Formula  Space group  Case  Functional  Remark  Maximum zone-center phonon frequency (no LO-TO splitting) [1/cm]
Au4Si  I-42m  -3% uniaxial strain along [110]  DFT-HSE06  without LO-TO splitting  321
barium lanthanum oxide BaLa2O2  I4/mmm  at the lattice parameters of BaY2O2  DFT-HSE06  without LO-TO splitting  451